| Compound | Symmetry | System | Method | Remark | Electron affinity χ [eV] | observed |
|---|---|---|---|---|---|---|
| TaMoReS6 | Cm | 2D sheet, layer count 1 | rev-vdW-DF2 | - | 4.62 | - |
| SrSeO3 | P21/m | (100) surface, d_slab = 12.6 Å | r2SCAN | - | 1.05 | - |
| BaMg2O3 | Immm | (100) surface, d_slab = 3.5 Å | r2SCAN | - | 1.52 | - |
| Sc2S2Te | Immm | (010) surface, d_slab = 12.6 Å | EV93 | - | 3.76 | - |
| In2SSe2 | C2/m | sheet, 1 layer | r²SCAN+D3(BJ) | - | 4.47 | - |
| CuGaOS | P21/c | (001) surface, d_slab = 8.8 Å | HSE06 | - | 3.49 | - |
| tetragonal YOCl | P4/nmm | (100) surface, d_slab = 5.8 Å | LDA | - | 2.56 | - |
| FrCuO | Cmcm | (100) surface, 15.2 Å film | r²SCAN+D4 | - | 1.42 | - |
| ZnIn2S4 | P63mc | sheet, 1 layer | HSEsol | doubtful | 6.67 | - |
| Pb3SSeTe | C2/m | (100) surface, d_slab = 6.5 Å | HSE06 | - | 4.20 | - |
| YTaO4 | Pmn21 | (100) surface, d_slab = 8.9 Å | PBEsol | - | 2.21 | - |
| monoclinic HfO2 | P21/c | (100) surface, 5.0 Å film | r²SCAN+SOC | - | 3.45 | HfO2 (phase not stated): electron affinity 2.7 eV |